Relaxed structures from a DFT study of interstitial H near the interface of amorphous Al2O3 on bixbyite In2O3(001)

They can include metastable forms and reference structures, such as a clean host or a free molecule. Learned potentials proposed many of the starting structures, and made any amorphous part.

A periodic cell (Al44HIn48O138, charge +1), relaxed in r2SCAN:
231
Lattice="10.1571 0 0 0 10.1571 0 0 0 26.5713" pbc="T T T"
O 6.501 4.042 0.114
O 1.967 4.532 0.263
O 3.881 9.475 0.342
In 2.678 7.774 0.94
In 7.879 2.702 1.107
In 0.087 4.97 1.067
In 7.602 7.761 1.133
In 0.214 9.837 1.055
In 5.291 0.579 1.241
In 2.706 2.797 1.222
In 5.345 5.439 1.245
O 9.316 1.248 2.085
O 1.198 6.445 2.132
O 6.31 9.104 2.126
O 4.203 4.04 2.221
O 4.006 6.799 2.327
O 1.72 9.175 2.403
O 3.662 1.347 2.537
O 8.743 4.143 2.472
O 6.79 6.346 2.515
O 9.073 8.667 2.46
O 6.506 1.75 2.617
O 1.374 3.64 2.673
In 7.827 0.131 3.309
In 2.655 5.254 3.299
In 0.481 7.771 3.636
In 4.917 2.686 3.749
In 9.976 2.683 3.665
In 5.515 7.768 3.652
In 2.66 0.164 3.974
In 7.792 5.234 4.042
O 4.003 8.736 4.748
O 1.345 1.712 4.823
O 6.441 3.69 4.818
O 9.107 6.82 4.793
O 6.79 9.203 4.844
O 8.74 1.278 4.861
O 3.655 4.151 4.897
O 1.732 6.365 4.873
O 6.319 6.45 5.226
O 1.248 9.12 5.202
O 4.094 1.346 5.268
O 9.206 4.041 5.251
In 0.151 0.507 6.205
In 2.682 2.715 6.202
In 7.776 2.707 6.211
In 5.22 4.91 6.218
In 0.157 5.597 6.2
In 2.672 7.79 6.197
In 7.754 7.79 6.187
In 5.227 9.976 6.184
O 6.33 1.374 7.17
O 1.263 4.059 7.192
O 4.103 6.453 7.185
O 9.181 9.133 7.168
O 6.795 4.136 7.55
O 8.73 6.372 7.546
O 3.644 9.215 7.54
O 1.711 1.299 7.576
O 9.111 1.741 7.636
O 1.34 6.83 7.639
O 6.412 8.762 7.61
O 4.018 3.671 7.662
In 7.744 0.181 8.371
In 2.683 5.252 8.394
In 0.491 2.728 8.742
In 4.876 7.805 8.727
In 9.941 7.793 8.729
In 5.57 2.719 8.753
In 2.682 0.186 9.079
In 7.765 5.258 9.074
O 6.421 6.843 9.838
O 6.799 1.299 9.93
O 4.019 1.751 9.931
O 9.115 3.685 9.868
O 3.648 6.373 9.939
O 1.308 8.771 9.88
O 8.692 9.22 9.92
O 1.706 4.175 9.974
O 1.256 1.393 10.35
O 6.362 4.08 10.298
O 9.198 6.458 10.329
O 4.076 9.164 10.318
In 2.671 7.772 11.22
In 0.05 10.041 11.223
In 5.226 0.543 11.292
In 2.683 2.75 11.313
In 7.771 2.737 11.27
In 0.129 4.917 11.293
In 5.256 5.625 11.27
In 7.739 7.796 11.284
H 2.515 0.008 12.13
O 4.141 4.068 12.181
O 6.311 9.15 12.223
O 9.167 1.391 12.366
O 1.226 6.535 12.389
O 1.894 9.482 12.464
O 6.409 1.823 12.635
O 8.732 4.152 12.632
O 6.782 6.396 12.62
O 9.183 8.769 12.636
O 1.344 3.728 12.727
O 4.004 6.904 12.669
O 3.569 1.314 12.828
In 7.689 0.136 13.425
In 2.735 5.312 13.4
In 4.902 2.744 13.842
In 9.979 2.784 13.896
In 0.306 7.648 13.919
In 5.483 7.768 13.937
In 7.796 5.294 14.157
In 2.526 0.159 14.425
O 3.73 4.192 14.811
O 8.82 6.953 14.932
O 6.957 8.981 14.882
O 4.123 9.06 15.003
O 1.03 1.553 15.12
O 6.674 3.583 15.088
O 8.631 1.15 15.189
O 5.741 1.257 15.213
O 0.934 9.122 15.208
O 9.297 4.173 15.331
O 6.007 6.132 15.259
O 2.13 6.332 15.294
Al 7.201 2.01 15.786
Al 7.951 8.102 15.979
Al 4.758 0.131 16.115
Al 10.053 0.244 16.067
O 3.294 1.141 16.309
Al 6.018 4.743 16.294
Al 3.062 4.858 16.311
O 1.559 3.892 16.457
Al 10.142 4.731 16.749
Al 1.87 2.112 16.764
Al 1.717 7.1 16.85
O 9.123 9.068 16.92
O 4.619 4.048 17.123
O 0.093 6.455 17.228
O 7.462 4.858 17.406
O 7.039 7.583 17.369
O 0.589 1.076 17.54
O 7.268 2.05 17.548
O 5.572 9.873 17.587
O 2.883 6.02 17.704
O 1.47 8.467 17.969
O 9.735 3.904 18.345
Al 7.976 3.432 18.444
Al 7.586 6.306 18.419
Al 9.847 8.155 18.358
O 2.43 2.774 18.484
Al 4.157 3.18 18.587
Al 5.842 8.278 18.594
Al 6.495 0.797 18.723
O 4.125 7.98 18.967
Al 0.745 0.717 19.285
Al 2.583 8.705 19.342
O 4.989 1.78 19.374
Al 1.082 3.592 19.384
O 6.19 6.571 19.402
Al 3.393 6.209 19.457
O 8.893 6.962 19.45
O 6.811 9.391 19.607
O 9.745 9.531 19.606
O 2.442 0.254 19.75
O 6.904 3.896 19.729
O 4.285 4.539 19.687
O 7.708 1.444 20.015
O 0.302 2.191 20.194
O 1.875 4.865 20.291
O 2.089 7.312 20.284
Al 5.948 5.301 20.615
Al 8.232 9.831 20.665
Al 3.936 0.997 20.78
Al 6.501 2.556 20.932
O 4.292 6.275 21.214
Al 8.572 6.785 21.265
O 3.107 2.462 21.522
Al 3.7 4.216 21.451
Al 9.29 2.271 21.602
O 5.549 1.215 21.735
O 7.318 5.671 21.734
Al 1.66 6.165 21.651
O 5.457 3.938 21.811
O 7.902 8.371 21.802
O 3.736 9.498 21.768
O 9.171 0.535 22.016
O 10.053 6.115 22.009
O 7.775 2.947 22.106
Al 3.997 7.727 22.209
O 0.167 3.397 22.528
O 2.523 4.671 22.724
Al 1.843 2.853 22.839
O 1.489 0.973 22.942
O 2.401 7.355 22.856
Al 6.945 4.229 23.099
Al 2.934 0.001 23.202
Al 0.007 0.072 23.403
Al 9.955 4.96 23.417
Al 6.953 8.293 23.351
Al 5.738 1.183 23.484
O 5.228 7.746 23.493
O 0.114 8.568 23.949
O 6.911 10.021 23.982
O 4.112 0.926 24.118
O 6.176 2.728 24.165
O 8.433 4.663 24.179
O 6.127 5.396 24.165
O 7.958 7.367 24.437
Al 1.759 7.708 24.54
O 1.684 3.141 24.615
O 0.861 5.876 24.563
O 2.5 9.355 24.655
O 9.499 1.059 24.779
Al 4.84 6.365 24.892
Al 2.344 4.873 25.145
O 4.127 4.593 25.325
Al 7.49 5.789 25.272
Al 7.933 0.358 25.376
O 3.143 6.815 25.437
Al 9.454 7.77 25.394
Al 0.479 2.251 25.576
Al 5.284 3.274 25.579
Al 3.236 0.477 25.749
O 6.029 6.745 26.287
O 0.884 8.075 26.32
O 8.618 9.151 26.303
O 4.231 2.012 26.429
O 1.601 1.17 26.529
O 6.949 1.182 26.515
O 8.798 6.342 26.545
O 9.601 3.23 26.554

A periodic cell (Al44HIn48O138, charge -1), relaxed in r2SCAN:
231
Lattice="10.1571 0 0 0 10.1571 0 0 0 26.5713" pbc="T T T"
O 6.565 4.006 0.118
O 1.95 4.514 0.184
O 3.867 9.402 0.326
In 2.644 7.705 0.914
In 0.091 4.928 1.021
In 7.878 2.657 1.137
In 7.584 7.698 1.134
In 0.201 9.777 1.068
In 5.262 0.522 1.25
In 2.708 2.79 1.175
In 5.29 5.381 1.171
O 9.306 1.199 2.09
O 1.18 6.398 2.122
O 6.3 9.057 2.121
O 4.196 3.992 2.215
O 3.984 6.749 2.292
O 1.714 9.115 2.4
O 3.643 1.311 2.522
O 8.755 4.114 2.47
O 6.751 6.28 2.49
O 9.06 8.612 2.457
O 6.492 1.699 2.621
O 1.371 3.604 2.634
In 7.82 0.087 3.318
In 2.646 5.213 3.295
In 0.48 7.726 3.642
In 5.502 7.714 3.643
In 4.907 2.65 3.748
In 9.98 2.656 3.665
In 2.655 0.127 3.969
In 7.784 5.201 4.034
O 3.998 8.695 4.73
O 1.348 1.685 4.806
O 6.438 3.656 4.808
O 9.099 6.786 4.786
O 6.783 9.16 4.835
O 8.74 1.251 4.853
O 3.652 4.12 4.887
O 1.73 6.333 4.866
O 9.207 4.014 5.244
O 6.318 6.418 5.216
O 1.245 9.09 5.194
O 4.092 1.309 5.256
In 0.153 0.482 6.212
In 2.683 2.687 6.209
In 7.776 2.681 6.22
In 5.22 4.883 6.225
In 0.153 5.571 6.218
In 2.672 7.761 6.208
In 7.757 7.765 6.199
In 5.232 9.949 6.191
O 6.338 1.349 7.159
O 1.271 4.035 7.186
O 4.106 6.429 7.186
O 9.183 9.109 7.164
O 1.72 1.268 7.549
O 6.803 4.122 7.543
O 8.736 6.358 7.539
O 3.648 9.195 7.518
O 9.117 1.718 7.627
O 4.026 3.652 7.646
O 1.34 6.803 7.639
O 6.419 8.741 7.606
In 7.76 0.158 8.41
In 2.691 5.228 8.427
In 4.88 7.791 8.742
In 0.5 2.697 8.752
In 5.57 2.703 8.764
In 9.958 7.794 8.766
In 2.686 0.167 9.088
In 7.776 5.256 9.084
O 9.119 3.679 9.841
O 6.438 6.846 9.839
O 6.776 1.288 9.916
O 4.007 1.745 9.906
O 1.344 8.771 9.856
O 8.743 9.222 9.943
O 1.719 4.122 9.967
O 3.67 6.362 9.952
O 1.259 1.369 10.311
O 6.369 4.081 10.285
O 9.205 6.439 10.319
O 4.109 9.152 10.287
In 2.698 7.779 11.242
In 5.201 0.548 11.312
In 7.778 2.739 11.264
In 0.147 4.876 11.301
In 5.298 5.638 11.307
In 7.759 7.808 11.297
In 2.671 2.68 11.357
In 0.167 10.033 11.362
O 4.153 4.077 12.155
O 6.277 9.145 12.24
O 9.053 1.362 12.271
O 1.246 6.413 12.307
O 6.414 1.851 12.62
O 6.853 6.377 12.618
O 1.731 9.036 12.608
O 8.803 4.097 12.653
O 4.066 6.925 12.704
O 9.123 8.773 12.667
O 3.702 1.349 12.791
O 1.405 3.717 12.752
H 1.099 1.188 13.018
In 7.681 0.163 13.407
In 2.755 5.307 13.378
In 4.967 2.817 13.815
In 0.429 7.708 13.806
In 10.127 2.635 13.907
In 5.484 7.849 13.968
In 2.432 0.166 14.088
In 7.942 5.312 14.156
O 3.861 4.313 14.82
O 8.935 6.994 14.918
O 6.984 9.018 14.878
O 6.772 3.654 15.067
O 4.037 9.371 15.077
O 8.772 1.177 15.178
O 5.817 1.37 15.221
O 6.09 6.228 15.248
O 2.121 6.353 15.217
O 1.268 1.478 15.38
O 9.447 4.14 15.359
O 1.081 8.951 15.418
Al 7.327 2.074 15.765
Al 8.009 8.126 15.939
Al 0.059 0.212 16.185
Al 4.704 0.429 16.185
Al 6.021 4.802 16.227
Al 3.124 5.023 16.298
O 1.683 3.989 16.558
Al 1.716 7.399 16.64
Al 0.102 4.817 16.771
O 3.618 1.657 16.906
O 9.13 9.103 16.948
Al 1.913 2.2 16.954
O 4.657 4.222 17.162
O 0.19 6.556 17.256
O 7.041 7.65 17.334
O 7.489 4.912 17.354
O 7.37 2.106 17.541
O 5.661 10 17.518
O 3.045 6.328 17.561
O 0.584 1.129 17.673
O 1.446 8.613 17.976
Al 4.094 3.085 18.436
Al 8.022 3.53 18.404
O 9.777 4.017 18.41
Al 7.461 6.334 18.375
Al 9.855 8.138 18.352
Al 5.86 8.446 18.451
Al 6.557 0.864 18.705
O 2.329 2.863 18.679
O 4.192 8.224 18.97
O 5.931 6.479 19.205
Al 3.807 6.381 19.259
Al 2.578 8.759 19.297
Al 0.72 0.728 19.384
O 5.039 1.823 19.421
O 8.762 6.968 19.426
Al 1.024 3.628 19.559
O 6.844 9.401 19.556
O 6.921 3.911 19.695
O 4.183 4.517 19.653
O 9.745 9.495 19.681
O 2.424 0.275 19.82
O 7.697 1.427 20.045
O 2.154 7.258 20.098
O 0.225 2.196 20.281
Al 5.871 5.233 20.549
O 1.793 4.735 20.703
Al 8.205 9.851 20.672
Al 3.939 1.005 20.781
Al 6.463 2.544 20.889
O 4.343 6.311 21.165
Al 8.465 6.813 21.228
Al 1.524 6.343 21.447
Al 3.595 4.206 21.455
O 3.082 2.405 21.554
Al 9.28 2.275 21.698
O 7.215 5.704 21.665
O 5.549 1.184 21.75
O 5.419 3.907 21.76
O 7.827 8.391 21.802
O 3.737 9.458 21.776
O 9.967 6.171 21.95
O 9.119 0.531 22.072
O 7.749 2.977 22.082
Al 3.994 7.695 22.193
O 0.204 3.377 22.63
O 2.347 7.295 22.748
Al 1.906 2.789 22.938
O 1.462 0.909 22.951
Al 6.873 4.229 23.05
O 2.832 4.432 23.098
Al 2.918 10.116 23.187
Al 10.142 0.026 23.415
Al 9.927 4.977 23.366
Al 6.905 8.29 23.356
Al 5.703 1.165 23.489
O 5.191 7.731 23.512
O 0.092 8.512 23.932
O 6.868 10.002 24.009
O 4.081 0.88 24.126
O 8.392 4.684 24.11
O 6.079 5.374 24.146
O 6.141 2.713 24.161
O 7.925 7.356 24.422
O 0.871 5.821 24.489
Al 1.734 7.618 24.482
O 2.489 9.271 24.622
O 1.716 2.966 24.713
O 9.475 0.991 24.804
Al 4.836 6.358 24.9
Al 2.422 4.754 25.016
Al 7.466 5.764 25.244
O 3.132 6.758 25.345
Al 7.902 0.315 25.395
Al 9.429 7.738 25.385
Al 0.457 2.159 25.615
Al 5.326 3.214 25.631
O 4.211 4.591 25.586
Al 3.207 0.403 25.74
O 6.04 6.734 26.273
O 0.866 8.012 26.298
O 8.594 9.106 26.312
O 4.23 1.946 26.432
O 6.921 1.157 26.521
O 8.789 6.3 26.511
O 1.575 1.065 26.564
O 9.581 3.169 26.555

A periodic cell (Al44HIn48O138, charge +1), relaxed in r2SCAN:
231
Lattice="10.1571 0 0 0 10.1571 0 0 0 26.5713" pbc="T T T"
O 6.51 4.04 0.108
O 1.977 4.526 0.262
O 3.892 9.472 0.338
In 2.688 7.772 0.937
In 7.89 2.7 1.104
In 0.098 4.967 1.068
In 7.614 7.76 1.131
In 0.224 9.835 1.052
In 5.301 0.577 1.238
In 2.717 2.793 1.223
In 5.359 5.438 1.246
O 9.327 1.247 2.081
O 1.21 6.445 2.129
O 6.322 9.103 2.123
O 4.214 4.039 2.217
O 4.018 6.799 2.324
O 1.732 9.175 2.399
O 3.674 1.345 2.533
O 8.752 4.141 2.469
O 6.803 6.346 2.513
O 9.085 8.666 2.457
O 6.517 1.749 2.613
O 1.383 3.641 2.67
In 7.839 0.131 3.308
In 2.667 5.254 3.298
In 0.495 7.773 3.635
In 4.931 2.687 3.747
In 9.986 2.682 3.664
In 5.526 7.769 3.651
In 2.67 0.165 3.973
In 7.803 5.234 4.042
O 4.014 8.736 4.747
O 1.357 1.714 4.817
O 6.453 3.692 4.816
O 9.118 6.822 4.789
O 6.801 9.204 4.841
O 8.751 1.28 4.859
O 3.669 4.154 4.894
O 1.746 6.369 4.87
O 9.219 4.042 5.248
O 6.33 6.451 5.223
O 1.261 9.121 5.201
O 4.107 1.347 5.262
In 0.165 0.51 6.206
In 2.697 2.718 6.2
In 7.786 2.709 6.211
In 5.231 4.914 6.222
In 0.171 5.6 6.195
In 2.687 7.793 6.201
In 7.764 7.792 6.185
In 5.235 9.977 6.183
O 6.337 1.379 7.166
O 1.282 4.069 7.186
O 4.119 6.459 7.193
O 9.189 9.136 7.165
O 6.807 4.138 7.549
O 8.741 6.372 7.539
O 3.657 9.221 7.543
O 1.729 1.302 7.562
O 9.121 1.742 7.635
O 1.353 6.832 7.635
O 6.42 8.762 7.606
O 4.031 3.676 7.662
In 7.742 0.184 8.365
In 2.701 5.262 8.406
In 0.506 2.747 8.725
In 4.886 7.817 8.742
In 9.954 7.791 8.72
In 5.58 2.722 8.758
In 2.703 0.202 9.083
In 7.774 5.266 9.073
O 6.44 6.854 9.846
O 6.805 1.3 9.932
O 4.035 1.756 9.937
O 9.126 3.692 9.861
O 1.315 8.791 9.863
O 8.687 9.212 9.909
O 1.73 4.176 9.975
O 3.642 6.407 9.951
O 1.26 1.425 10.306
O 6.369 4.09 10.296
O 9.218 6.457 10.32
O 4.088 9.176 10.329
In 0.037 10.091 11.128
In 2.667 7.829 11.248
In 5.225 0.547 11.326
In 2.696 2.724 11.327
In 7.779 2.742 11.261
In 0.154 4.914 11.283
In 5.258 5.646 11.259
In 7.786 7.785 11.306
O 4.159 4.083 12.176
O 6.352 9.148 12.218
O 9.191 1.389 12.342
O 1.235 6.513 12.389
O 1.793 9.485 12.5
O 6.452 1.823 12.647
O 8.748 4.153 12.626
O 6.788 6.394 12.623
O 1.363 3.714 12.725
O 4.009 6.93 12.671
O 9.277 8.74 12.659
O 3.636 1.365 12.844
H 0.98 9.195 12.944
In 7.748 0.114 13.409
In 2.758 5.31 13.372
In 4.938 2.764 13.841
In 9.992 2.781 13.884
In 5.497 7.777 13.935
In 7.777 5.269 14.147
In 0.339 7.45 14.071
In 2.574 0.206 14.335
O 3.756 4.238 14.811
O 6.968 8.993 14.879
O 8.766 6.913 14.975
O 4.127 9.069 14.981
O 1.052 1.562 15.102
O 6.686 3.58 15.095
O 0.927 9.151 15.117
O 8.649 1.15 15.175
O 5.745 1.263 15.221
O 2.014 6.375 15.247
O 9.314 4.175 15.317
O 5.993 6.128 15.265
Al 7.213 1.994 15.78
Al 10.08 0.231 16.03
Al 7.941 8.112 15.986
Al 4.757 0.13 16.106
O 3.303 1.145 16.295
Al 6.024 4.741 16.299
Al 3.093 4.798 16.336
O 1.571 3.885 16.453
Al 1.874 2.093 16.747
Al 10.146 4.718 16.744
Al 1.728 7.078 16.862
O 9.148 9.053 16.9
O 4.635 4.011 17.126
O 0.105 6.438 17.241
O 7.469 4.853 17.407
O 7.041 7.585 17.375
O 0.598 1.059 17.522
O 7.281 2.036 17.544
O 5.571 9.864 17.582
O 2.92 6.011 17.665
O 1.482 8.457 17.957
O 9.74 3.887 18.334
Al 7.982 3.421 18.438
Al 7.593 6.303 18.416
Al 9.855 8.149 18.35
O 2.435 2.762 18.474
Al 4.164 3.153 18.593
Al 5.843 8.271 18.592
Al 6.503 0.785 18.715
O 4.129 7.963 18.96
Al 0.753 0.708 19.269
Al 2.591 8.698 19.334
O 4.997 1.761 19.375
Al 1.087 3.58 19.373
O 6.195 6.559 19.398
O 8.9 6.958 19.447
Al 3.397 6.193 19.452
O 6.816 9.382 19.603
O 9.752 9.524 19.595
O 2.449 0.245 19.742
O 6.909 3.881 19.725
O 4.29 4.524 19.68
O 7.716 1.431 20.012
O 0.31 2.179 20.184
O 1.876 4.87 20.256
O 2.094 7.304 20.273
Al 5.96 5.289 20.61
Al 8.24 9.822 20.66
Al 3.946 0.983 20.779
Al 6.512 2.542 20.93
O 4.298 6.263 21.207
Al 8.582 6.777 21.261
Al 3.717 4.205 21.447
O 3.117 2.453 21.514
Al 9.299 2.26 21.593
Al 1.667 6.155 21.639
O 5.557 1.205 21.735
O 7.329 5.661 21.727
O 5.469 3.929 21.807
O 7.91 8.363 21.797
O 3.743 9.489 21.763
O 9.182 0.524 22.009
O 10.062 6.107 22.003
O 7.785 2.936 22.103
Al 4.005 7.716 22.203
O 0.174 3.389 22.516
O 2.522 4.664 22.697
Al 1.85 2.847 22.829
O 2.409 7.347 22.848
O 1.499 0.967 22.938
Al 6.958 4.22 23.096
Al 2.943 10.15 23.198
Al 6.962 8.287 23.348
Al 0.016 0.066 23.399
Al 9.967 4.952 23.412
Al 5.748 1.176 23.484
O 5.237 7.737 23.485
O 0.123 8.563 23.945
O 6.92 10.015 23.98
O 4.12 0.92 24.114
O 6.186 2.722 24.162
O 8.445 4.657 24.175
O 6.14 5.389 24.16
O 7.968 7.361 24.433
Al 1.769 7.7 24.534
O 1.689 3.142 24.605
O 0.873 5.869 24.556
O 2.51 9.347 24.651
O 9.509 1.056 24.773
Al 4.85 6.356 24.887
Al 2.352 4.871 25.148
O 4.133 4.585 25.307
Al 7.5 5.782 25.27
Al 7.944 0.355 25.373
O 3.152 6.808 25.433
Al 9.464 7.766 25.391
Al 0.488 2.25 25.57
Al 5.293 3.271 25.574
Al 3.245 0.473 25.745
O 6.037 6.739 26.282
O 0.895 8.07 26.315
O 8.628 9.148 26.299
O 4.241 2.01 26.425
O 1.611 1.167 26.522
O 6.96 1.179 26.511
O 8.808 6.338 26.542
O 9.612 3.228 26.55

A periodic cell (Al44HIn48O138, net moment 1 μB), relaxed in r2SCAN:
231
Lattice="10.1571 0 0 0 10.1571 0 0 0 26.5713" pbc="T T T"
O 6.5 4.048 0.099
O 1.964 4.521 0.245
O 3.884 9.477 0.329
In 2.684 7.771 0.932
In 0.219 9.835 1.048
In 7.88 2.702 1.093
In 0.09 4.969 1.058
In 7.603 7.761 1.129
In 5.296 0.575 1.228
In 2.71 2.795 1.216
In 5.352 5.444 1.246
O 9.319 1.247 2.068
O 1.209 6.443 2.116
O 6.307 9.1 2.123
O 4.207 4.038 2.207
O 4.011 6.806 2.332
O 9.081 8.665 2.449
O 1.73 9.172 2.398
O 3.668 1.339 2.53
O 8.746 4.14 2.455
O 6.797 6.346 2.51
O 6.511 1.748 2.599
O 1.376 3.641 2.659
In 7.831 0.128 3.3
In 2.661 5.251 3.297
In 0.492 7.766 3.626
In 4.923 2.672 3.737
In 9.982 2.676 3.654
In 5.517 7.767 3.667
In 2.672 0.157 3.977
In 7.801 5.227 4.033
O 8.747 1.272 4.848
O 1.355 1.705 4.808
O 6.455 3.67 4.8
O 9.12 6.811 4.774
O 4.012 8.734 4.805
O 6.795 9.202 4.837
O 3.66 4.127 4.877
O 1.736 6.36 4.866
O 9.215 4.033 5.235
O 6.331 6.44 5.223
O 1.26 9.114 5.203
O 4.107 1.332 5.275
In 0.154 0.503 6.197
In 2.687 2.708 6.199
In 7.79 2.699 6.209
In 5.233 4.873 6.188
In 0.163 5.584 6.197
In 2.654 7.789 6.214
In 7.786 7.789 6.165
In 5.247 9.979 6.208
O 4.084 6.404 7.118
O 6.353 1.364 7.186
O 1.266 4.044 7.192
O 9.197 9.126 7.164
O 6.805 4.132 7.54
O 8.738 6.363 7.534
O 1.724 1.278 7.559
O 9.127 1.738 7.627
O 1.345 6.817 7.641
O 6.445 8.747 7.595
O 4.026 3.668 7.655
O 3.702 9.165 7.699
In 7.78 0.178 8.391
In 2.677 5.234 8.405
In 4.95 7.647 8.594
In 0.505 2.712 8.746
In 9.937 7.784 8.74
In 5.582 2.724 8.752
In 2.637 0.189 9.102
In 7.786 5.246 9.074
O 6.42 6.835 9.835
O 6.836 1.319 9.939
O 4.048 1.73 9.913
O 9.129 3.67 9.859
O 3.66 6.459 9.908
O 1.309 8.741 9.883
O 8.72 9.223 9.935
O 1.735 4.155 9.989
O 6.374 4.083 10.3
O 9.192 6.441 10.33
O 1.253 1.374 10.355
O 3.729 9.415 10.857
In 5.311 0.665 11.343
In 2.692 2.696 11.341
In 7.81 2.745 11.287
In 0.124 4.867 11.3
In 5.249 5.612 11.289
In 2.526 7.65 11.285
In 7.734 7.805 11.281
In 0.104 10.005 11.31
H 3.199 9.838 11.57
O 4.143 4.037 12.178
O 6.29 9.173 12.196
O 9.182 1.382 12.387
O 1.169 6.398 12.397
O 6.783 6.396 12.611
O 6.457 1.875 12.681
O 1.351 3.641 12.749
O 8.746 4.14 12.65
O 3.986 6.85 12.667
O 9.088 8.773 12.657
O 1.662 9.186 12.673
O 3.614 1.318 12.859
In 7.683 0.133 13.45
In 2.714 5.249 13.411
In 0.371 7.753 13.843
In 4.909 2.746 13.893
In 9.986 2.74 13.934
In 5.48 7.753 13.917
In 7.849 5.323 14.16
In 2.541 0.07 14.31
O 3.789 4.234 14.836
O 8.888 6.992 14.897
O 6.951 8.961 14.88
O 4.143 9.04 15.002
O 1.048 1.422 15.1
O 6.702 3.58 15.105
O 8.667 1.128 15.216
O 5.79 1.24 15.214
O 6.069 6.148 15.25
O 9.327 4.177 15.342
O 2.131 6.298 15.258
O 1.093 8.916 15.469
Al 7.238 2.007 15.796
Al 7.971 8.089 15.964
Al 4.768 0.13 16.097
Al 10.119 0.185 16.115
O 3.331 1.16 16.273
Al 6.022 4.754 16.275
Al 3.045 4.934 16.305
O 1.585 3.878 16.429
Al 1.907 2.096 16.74
Al 0.04 4.783 16.733
Al 1.673 7.311 16.684
O 9.115 9.07 16.938
O 4.624 4.101 17.133
O 0.11 6.514 17.208
O 7.462 4.881 17.398
O 7.042 7.599 17.364
O 0.619 1.086 17.547
O 7.294 2.062 17.56
O 5.571 9.89 17.588
O 2.848 6.13 17.651
O 1.458 8.513 18.035
O 9.756 3.94 18.326
Al 7.994 3.47 18.42
Al 7.584 6.323 18.411
Al 9.86 8.137 18.37
O 2.446 2.781 18.473
Al 4.168 3.201 18.569
Al 5.843 8.294 18.588
Al 6.508 0.809 18.719
O 4.133 8.001 18.992
Al 0.751 0.706 19.284
O 5.007 1.809 19.377
Al 1.09 3.592 19.361
Al 3.357 6.224 19.408
O 6.198 6.591 19.405
Al 2.591 8.72 19.368
O 8.895 6.954 19.454
O 6.812 9.403 19.606
O 9.736 9.535 19.618
O 6.92 3.908 19.72
O 4.28 4.565 19.665
O 2.453 0.274 19.77
O 7.714 1.445 20.033
O 0.301 2.195 20.176
O 1.874 4.878 20.266
O 2.097 7.324 20.306
Al 5.94 5.313 20.6
Al 8.23 9.834 20.665
Al 3.935 1.015 20.773
Al 6.492 2.565 20.916
O 4.287 6.266 21.218
Al 8.566 6.784 21.26
Al 3.693 4.245 21.429
O 3.105 2.481 21.51
Al 9.269 2.27 21.57
Al 1.658 6.168 21.646
O 5.541 1.222 21.73
O 7.309 5.676 21.733
O 5.45 3.944 21.791
O 7.898 8.371 21.799
O 3.741 9.498 21.766
O 9.168 0.54 22.017
O 10.049 6.116 22.004
O 7.763 2.952 22.1
Al 3.991 7.724 22.196
O 0.154 3.392 22.508
O 2.503 4.681 22.706
Al 1.833 2.856 22.813
O 1.494 0.973 22.927
O 2.4 7.357 22.861
Al 6.938 4.237 23.083
Al 2.936 10.156 23.195
Al 6.947 8.293 23.343
Al 0.01 0.076 23.393
Al 9.951 4.955 23.404
Al 5.738 1.187 23.475
O 5.221 7.747 23.487
O 0.11 8.571 23.942
O 6.908 10.023 23.973
O 4.114 0.923 24.112
O 6.17 2.734 24.155
O 8.429 4.666 24.168
O 6.123 5.397 24.158
O 7.952 7.368 24.43
Al 1.757 7.712 24.538
O 1.676 3.141 24.592
O 0.855 5.874 24.556
O 2.493 9.361 24.651
O 9.503 1.058 24.773
Al 4.835 6.367 24.883
Al 2.335 4.869 25.128
O 4.116 4.593 25.296
Al 7.486 5.786 25.266
Al 7.936 0.357 25.365
O 3.14 6.82 25.437
Al 9.449 7.77 25.384
Al 0.481 2.253 25.565
Al 5.279 3.282 25.565
Al 3.237 0.481 25.74
O 6.022 6.745 26.279
O 0.881 8.075 26.311
O 8.615 9.15 26.293
O 4.234 2.017 26.419
O 1.605 1.175 26.518
O 6.951 1.183 26.5
O 9.6 3.233 26.537
O 8.795 6.342 26.535
